At the DD-r²SCANH with spin-orbit coupling level, SrBeO<sub>2</sub> [Cmce] shows an excess of the smallest direct bandgap over the fundamental bandgap at the DD-r2SCANH level of 0.06 eV.
According to DD-r²SCANH with spin-orbit coupling, t-ZrO<sub>2</sub> has an excess of the smallest direct bandgap over the fundamental bandgap at the DD-r2SCANH level of 0.08 eV.
According to DD-r²SCANH with spin-orbit coupling, Rb6Na2Sb2S9 [P-3m1] has an excess of the smallest direct bandgap over the fundamental bandgap at the DD-r2SCANH level of 0.00 eV.
According to DD-r²SCANH with spin-orbit coupling, CdSeO4 [Pmn21] has an excess of the smallest direct bandgap over the fundamental bandgap at the DD-r2SCANH level of 0.16 eV.
At the DD-r²SCANH level, α-Al<sub>2</sub>O<sub>3</sub> [R-3c] shows an excess of the smallest direct bandgap over the fundamental bandgap at the DD-r2SCANH level of 0.00 eV.
According to DD-r²SCANH with spin-orbit coupling, Li<sub>2</sub>CdTiO<sub>4</sub> [I-42m] has an excess of the smallest direct bandgap over the fundamental bandgap at the DD-r2SCANH level of 0.82 eV.
According to DD-r²SCANH with spin-orbit coupling, defect chalcopyrite HgAl<sub>2</sub>Te<sub>4</sub> has an excess of the smallest direct bandgap over the fundamental bandgap at the DD-r2SCANH level of 0.03 eV.
According to DD-r²SCANH with spin-orbit coupling, Sr2SiSeS3 [P21] has an excess of the smallest direct bandgap over the fundamental bandgap at the DD-r2SCANH level of 0.04 eV.
At the DD-r²SCANH with spin-orbit coupling level, BeGa<sub>2</sub>O<sub>4</sub> [Fd-3m] shows an excess of the smallest direct bandgap over the fundamental bandgap at the DD-r2SCANH level of 0.00 eV.
At the DD-r²SCANH with spin-orbit coupling level, CsAgF<sub>6</sub> [R-3] shows an excess of the smallest direct bandgap over the fundamental bandgap at the DD-r2SCANH level of 0.05 eV.
According to DD-r²SCANH with spin-orbit coupling, cubic perovskite CsCaBr<sub>3</sub> [Pm-3m] has an excess of the smallest direct bandgap over the fundamental bandgap at the DD-r2SCANH level of 0.18 eV.
At the DD-r²SCANH with spin-orbit coupling level, NaLiZnSe₂ [I4̄m2, tetragonal] shows an excess of the smallest direct bandgap over the fundamental bandgap at the DD-r2SCANH level of 0.08 eV.
At the DD-r²SCANH with spin-orbit coupling level, CuAuH<sub>2</sub>S<sub>2</sub> [P2/c] shows an excess of the smallest direct bandgap over the fundamental bandgap at the DD-r2SCANH level of 0.58 eV.
At the DD-r²SCANH with spin-orbit coupling level, LaTeCl [P4/nmm] shows an excess of the smallest direct bandgap over the fundamental bandgap at the DD-r2SCANH level of 0.00 eV.
At the DD-r²SCANH with spin-orbit coupling level, CsBrClF [Cm] shows an excess of the smallest direct bandgap over the fundamental bandgap at the DD-r2SCANH level of 0.17 eV.
According to DD-r²SCANH with spin-orbit coupling, CuAs<sub>2</sub>Cl [R3m] has an excess of the smallest direct bandgap over the fundamental bandgap at the DD-r2SCANH level of 0.23 eV.
According to DD-r²SCANH with spin-orbit coupling, CuScS<sub>2</sub> [P3m1] has an excess of the smallest direct bandgap over the fundamental bandgap at the DD-r2SCANH level of 0.73 eV.
According to DD-r²SCANH with spin-orbit coupling, Na<sub>3</sub>AlAs<sub>2</sub> [Ibam] has an excess of the smallest direct bandgap over the fundamental bandgap at the DD-r2SCANH level of 0.07 eV.
According to DD-r²SCANH with spin-orbit coupling, Sr<sub>6</sub>N<sub>3</sub>HI<sub>2</sub> [P-3m1] has an excess of the smallest direct bandgap over the fundamental bandgap at the DD-r2SCANH level of 0.00 eV.
At the DD-r²SCANH with spin-orbit coupling level, NaSb(CO<sub>3</sub>)<sub>2</sub> [R-3] shows an excess of the smallest direct bandgap over the fundamental bandgap at the DD-r2SCANH level of 0.05 eV.
At the DD-r²SCANH level, KBe<sub>2</sub>(BO<sub>3</sub>)F<sub>2</sub> [R32] shows an excess of the smallest direct bandgap over the fundamental bandgap at the DD-r2SCANH level of 0.00 eV.
According to DD-r²SCANH with spin-orbit coupling, cubic antiperovskite Rb<sub>3</sub>OBr has an excess of the smallest direct bandgap over the fundamental bandgap at the DD-r2SCANH level of 0.00 eV.
At the DD-r²SCANH with spin-orbit coupling level, SrC4O4 [C2/c] shows an excess of the smallest direct bandgap over the fundamental bandgap at the DD-r2SCANH level of 0.00 eV.
According to DD-r²SCANH with spin-orbit coupling, monoclinic In<sub>2</sub>Ge<sub>2</sub>O<sub>7</sub> has an excess of the smallest direct bandgap over the fundamental bandgap at the DD-r2SCANH level of 0.02 eV.